We ran r2SCAN meta-GGA on an Au substitutional on Rh in L12 Rh<sub>3</sub>V (1 in 24) and found that its substitutional energy is 0.83 eV.

We ran DFT (PBEsol) on a N substitutional on B (site 3 of 3) in B<sub>4</sub>Gd in P4/mbm (1 in 32) and found that its substitutional energy is 1.83 eV.

We ran DFT (PBEsol) on S substituting for B in NpB2C in R-3m (1 in 12) and found that its substitutional energy is 2.04 eV.

When Sn substituting for In (site 1 of 3) in Sr5In3 in Fmmm (1 in 12) is calculated with N12 (remark: doubtful: it includes the strain energy of another functional's geometry), the substitutional energy is -0.72 eV.

We ran DFT (PBEsol) on an As substitutional on Te (site 3 of 6) in Cd<sub>4</sub>Hg<sub>3</sub>SeTe<sub>6</sub> in P1 (1 in 12) and found that its substitutional energy is 1.18 eV.

We ran DFT (PBEsol) on Fe substituting for Pd in L12 Pd3Sn in Pm-3m (1 in 24) (remark: doubtful) and found that its substitutional energy is 1.13 eV.

We ran DFT (PBEsol) on a C substitutional on N in Co<sub>3</sub>CuN in Pm-3m (1 in 8) and found that its substitutional energy is 0.85 eV.

When a Co substitutional on Zr (3-fold site) in hexagonal OZr (1 in 18) is calculated with r²SCAN+rVV10, the substitutional energy is 4.96 eV.

When a Te substitutional on Se (site 1 of 3) in alpha-As<sub>2</sub>Se<sub>3</sub> (1 in 24) is calculated with r²SCAN+D3(BJ), the substitutional energy is 0.43 eV.

We ran AM05 on Hg substituting for Al in LaZn2Al2 in I4/mmm (1 in 10) (remark: doubtful: it includes the strain energy of another functional's geometry) and found that its substitutional energy is 0.00 eV.

We ran HSE06 hybrid DFT on a Ba substitutional on Sr in AlSr<sub>2</sub>Zn<sub>7</sub> in C222 (1 in 6) and found that its substitutional energy is 0.14 eV.

When a Hf substitutional on Y (14-fold site) in Rh<sub>4</sub>Y<sub>3</sub>Zr in P4/mmm (1 in 12) is calculated with mBEEF (remark: doubtful: it includes the strain energy of another functional's geometry), the substitutional energy is 0.07 eV.

When a Pb substitutional on Nb in Nb<sub>3</sub>Te<sub>4</sub> in P6<sub>3</sub>/m (1 in 12) is calculated with HSE06 hybrid DFT, the substitutional energy is 2.59 eV.

When a Sc substitutional on Ti in L12 Rh<sub>3</sub>Ti (1 in 8) is calculated with PET-OMat-S (machine-learned potential), the substitutional energy is 0.15 eV.

We ran r2SCAN meta-GGA on an As substitutional on O (site 1 of 3) in NaH<sub>3</sub>N<sub>2</sub>C<sub>2</sub>O<sub>3</sub> in P2<sub>1</sub>/m (1 in 12) and found that its substitutional energy is 3.93 eV.

When a Bi substitutional on Po in La<sub>4</sub>PoTe<sub>3</sub> in Pm-3m (1 in 4) is calculated with optB88-vdW (remark: doubtful: it includes the strain energy of another functional's geometry), the substitutional energy is 0.26 eV.

We ran SOGGA11 on a Se substitutional on S (site 4 of 8) in S<sub>8</sub>SnTa<sub>2</sub>W in P1 (1 in 16) (remark: doubtful: it includes the strain energy of another functional's geometry) and found that its substitutional energy is 0.23 eV.

We ran DFT (PBEsol) on bromine substituting for selenium (Br_Se) in ordered CdS0.25Se0.25Te0.5 in Amm2, no. 38 (sublattice concentration 1/4) and found that its substitutional energy is 0.36 eV.

When Sn substituting for Al (site 2 of 2) in D022 NbAl3 in I4/mmm (1 in 27) is calculated with MACE-MPA-0 (machine-learned potential), the substitutional energy is 0.98 eV.

When a Hf substitutional on Sr in CoNPdSr<sub>2</sub> in P4/mmm (1 in 12) is calculated with HSE06 hybrid DFT, the substitutional energy is -0.27 eV.

We ran SevenNet-l3i5 (machine-learned potential) on a Ta substitutional on Hf in BaHfN<sub>2</sub> in P4/nmm (1 in 8) and found that its substitutional energy is 0.76 eV.

We ran HSE06 hybrid DFT on an Au substitutional on Rh in Ag<sub>2</sub>RhSr<sub>5</sub> in P-1 (1 in 4) and found that its substitutional energy is -0.89 eV.

When a Lu substitutional on Te (site 3 of 3) in α-As<sub>2</sub>Te<sub>3</sub> (1 in 18) is calculated with HSE06+D3(BJ) (remark: doubtful: it includes the strain energy of another functional's geometry), the substitutional energy is -1.81 eV.

We ran BEEF-vdW on Mn substituting for V in V2Cl3Br3 in P-62m (1 in 6) (remark: doubtful: it includes the strain energy of another functional's geometry) and found that its substitutional energy is 1.02 eV.

We ran r2SCAN meta-GGA on a S substitutional on P (site 3 of 4) in AlAsGa<sub>2</sub>P<sub>2</sub> in P3m1 (1 in 12) and found that its substitutional energy is 0.77 eV.

When a P substitutional on Se (site 2 of 3) in GeNa<sub>2</sub>Se<sub>3</sub> in P2<sub>1</sub>/c (1 in 12) is calculated with HSE06 hybrid DFT, the substitutional energy is 2.40 eV.

We ran HSE06 hybrid DFT on a Ta substitutional on Hf in C<sub>3</sub>Hf<sub>2</sub>Nb in P-3m1 (1 in 8) (remark: doubtful: it includes the strain energy of another functional's geometry) and found that its substitutional energy is 0.56 eV.

We ran DFT (PBEsol) on substitutional sulfur on the nitrogen site (S_N) in Mn6CN2 in #162 (sublattice concentration 1/6) and found that its substitutional energy is 1.79 eV.

We ran r2SCAN meta-GGA on Y substituting for Sc in ScRhGe in Pnma (1 in 8) and found that its substitutional energy is 0.15 eV.

We ran HSE06 hybrid DFT on a Te substitutional on Sb in In<sub>4</sub>N<sub>2</sub>PSb in Amm2 (1 in 4) and found that its substitutional energy is -0.78 eV.

We ran rVV10 on a Br substitutional on Se (site 4 of 4) in Ga<sub>2</sub>InSe<sub>2</sub>Te in P1 (1 in 12) and found that its substitutional energy is 0.32 eV.

When a Cu substitutional on Si in Ir<sub>2</sub>Si in Pnma (1 in 8) is calculated with r²SCAN+SOC (remark: doubtful: it includes the strain energy of another functional's geometry), the substitutional energy is 2.08 eV.